HSE06 predicts that H₂BOF₃·H₂O (P2₁/c, monoclinic) has a theoretical lowest direct bandgap of 9.64 eV and a theoretical E_gap with SO coupling of 9.58 eV. HSE06 gives AgH₄MoNSe₄ (P1, triclinic) a theoretical lowest direct bandgap of 1.74 eV and a theoretical E_gap with SO coupling of 1.39 eV. HSE06 predicts that O₆RuSrV (P3, trigonal) has a theoretical lowest direct bandgap of 2.62 eV. HSE06 gives Ag₂F₈LiPb (P1, triclinic) a theoretical lowest direct bandgap of 1.30 eV and a theoretical E_gap with SO coupling of 1.24 eV.